Q: What does GGA-PBEsol give for the (001) surface plane of pyrite-type platinum diphosphide in Pa-3, #205 (8.6 Å film)?
A: The average nearest-neighbor distance is 2.240 Å, the vertical distance between the film's topmost and bottommost nuclei is 6.768 Å and the minimum distance between any two atoms is 2.187 Å.

Task: estimate the r²SCAN+D3(BJ) result for a sheet of Ga2TeSe in P63mc (3 layers) (remark: doubtful).
Answer: electron affinity 4.7 eV

Q: What does GGA-PBEsol give for the (100) surface plane of Hf4CN in Cmmm, #65 (11.3 Å film)?
A: The DOS within ~0.2 eV of EF is 0.655 states/eV per atom.

Q: What does PBE+D3(BJ) give for a two-dimensional (2D) nanosheet of GeCrTe3 in R-3, #148 (2 layers)?
A: The electron affinity is 4.6 eV.

Q: What does PET-MAD-S 1.6 (machine-learned potential) give for a neutral Se_Te center in Mg2SeTe in Pmn21, #31 (32-atom cell, from the pure elements)?
A: The E_form is -0.8 eV.

Task: estimate the MACE-MPA-0 (machine-learned potential) result for Sn2PbS2Se in Cmcm, #63 (remark: doubtful: the cell and its end members may not have kept one structure).
Answer: mixing energy relative to Pb3S2Se and Sn3S2Se in the I4/mmm structure -0.202 meV per atom

Task: estimate the WC result for the (100) surface plane of FeCoNi in I4mm, #107 (6.1 Å film).
Answer: net magnetic moment μ 1.7 μB/atom

Task: estimate the DFT-LDA result for a Ga_Al center (site 1 of 3) in CoAl6 in R-3m, #166 (1 in 24).
Answer: substitution energy 0.2 eV

Q: What does PBE+D3(BJ) give for In6Al5GaS6Se6 in P31m, #157?
A: The heat of formation is -0.6 eV per atom.

Task: estimate the PBE+rVV10L result for a neutral Te vacancy (next to 2 Bi) in BiSb3Te6 in Cm (30-atom cell) (remark: doubtful: the average over energy may be far from the value at the Fermi level itself, and can even change the other way).
Answer: DOS within ~0.4 eV of EF 0.186 states/eV per atom

Task: estimate the PBE+D3(BJ) result for a sheet of BiSb5Se3Te6 in Cm (1 layer).
Answer: ionization energy 5.0 eV

Task: estimate the DFT-LDA result for the (11-20) surface of InAlN2 in P3m1 (10.0 Å film) (remark: doubtful: it includes the strain energy of another functional's geometry).
Answer: γ_surf 1.7 J m-2